Calculated properties

When a P_i center in Zn3MgSe4 (P-43m) (an ordered alloy, in the growth that favours it most, with chemical potentials relative to the elements of 0 eV for P) is calculated with r2SCAN with HSE06 band edges (remark: a lower state may be missing; the guest may have taken a host atom's site; an unsure finite-size correction; not checked against measurements), the defect formation energy at the valence band maximum (q = +3) is 1.14 eV.

We ran r2SCAN with HSE06 band edges on a Pt_i center in rhombohedral NbLiO3 (R3c) (in the growth that favours it most, with chemical potentials relative to the elements of 0 eV for Pt) (remark: a lower state may be missing; not checked against measurements) and found that its defect formation energy at the valence band maximum (q = +3) is -5.31 eV, its defect formation energy at the valence band maximum (q = +1) is 1.56 eV and its defect formation energy at the valence band maximum (q = -2) is 13.10 eV.

When a Pd_Al center in zinc-blende AlP (in the growth that favours it most, with chemical potentials relative to the elements of -0.74 eV for Pd and -1.12 eV for Al) is calculated with r2SCAN with HSE06 band edges (remark: an unsure finite-size correction; not checked against measurements), the defect formation energy at the valence band maximum (q = -3) is 8.79 eV.

We ran r2SCAN with HSE06 band edges on a Li_Zr center in TiZrPb2O6 (R3m) (in the growth that favours it most, with chemical potentials relative to the elements of -2.95 eV for Li and -9.04 eV for Zr) (remark: not checked against measurements) and found that its defect formation energy at the valence band maximum (q = -1) is 3.85 eV, its defect formation energy at the valence band maximum (q = -3) is 4.94 eV and its formation energy with the Fermi level at midgap is -0.87 eV.

We ran r2SCAN+rVV10 with HSE06 band edges on a B_Al center in AlGaSb2 (P-4m2) (an ordered alloy, in the growth that favours it most, with chemical potentials relative to the elements of 0 eV for B and -0.48 eV for Al) (remark: the defect may not keep this charge in a larger cell; not checked against measurements) and found that its defect formation energy at the valence band maximum (q = -1) is 3.24 eV.

When a P_i center in Zn7MgSe8 (F-43m) (an ordered alloy, with the pure elements as reservoirs) is calculated with hybrid DFT (HSE06) (remark: a lower state may be missing; the guest may have taken a host atom's site; not checked against measurements), the defect formation energy at the valence band maximum (q = +3) is 1.42 eV.

When an Er_Hf center in 1T-HfS2 (in the growth that favours it most, with chemical potentials relative to the elements of -5.71 eV for Er and -5.1 eV for Hf) is calculated with r2SCAN+rVV10 with HSE06 band edges + a hydrogenic model with r2SCAN's band mass (remark: the guest's 4f shell is frozen; not checked against measurements), the defect formation energy at the valence band maximum (q = 0) is 1.44 eV.

We ran r2SCAN with HSE06 band edges on Al-site Bi in ScAl7N8 (Cm, #8) (ordered alloy, 2a site coordinated by 4 N at an average distance of 1.91 Å, under the growth conditions most favorable for this defect, Δμ_Bi = 0 eV and Δμ_Al = -2.23 eV relative to the elemental phases) (remark: the host itself is unstable; the chemical potentials are unsure; not checked against measurements) and found that its defect formation energy at the valence band maximum (q = +2) is 0.54 eV, its defect formation energy at the valence band maximum (q = +1) is 2.21 eV, its defect formation energy at the valence band maximum (q = 0) is 4.55 eV, its defect formation energy at the valence band maximum (q = -1) is 8.88 eV, its defect formation energy at the valence band maximum (q = -2) is 13.52 eV and its defect formation energy at the valence band maximum (q = -3) is 19.13 eV.

We ran r2SCAN with HSE06 band edges on a Ni_Al center in AlInP2 (P-4m2) (in the growth that favours it most, with chemical potentials relative to the elements of -0.66 eV for Ni and -1.19 eV for Al) (remark: an unsure finite-size correction; not checked against measurements) and found that its defect formation energy at the valence band maximum (q = -3) is 6.81 eV.

We ran r2SCAN+rVV10 with HSE06 band edges on an As_Cd center in CdMg3Te4 (P-43m) (an ordered alloy, in the growth that favours it most, with chemical potentials relative to the elements of 0 eV for As and -0.94 eV for Cd) (remark: an unsure finite-size correction; not checked against measurements) and found that its defect formation energy at the valence band maximum (q = -3) is 9.63 eV.

When interstitial Ti in Al2SbAs (P-4m2) (an ordered alloy, in the growth that favours it most, with chemical potentials relative to the elements of -1.17 eV for Ti) is calculated with r2SCAN+rVV10 with HSE06 band edges (remark: a lower state may be missing; an unsure finite-size correction; not checked against measurements), the defect formation energy at the valence band maximum (q = +3) is 1.04 eV.

We ran r2SCAN with HSE06 band edges + a polaron self-interaction correction on Ca on Al's site in GaAl7N8 (Cm) (an ordered alloy, on the 2a site with 4 N neighbours at a mean 1.90 Å, in the growth that favours it most, with chemical potentials relative to the elements of -1.25 eV for Ca and -2.23 eV for Al) (remark: not converged with the cell's size; not checked against measurements) and found that its defect formation energy at the valence band maximum (q = 0) is 3.42 eV.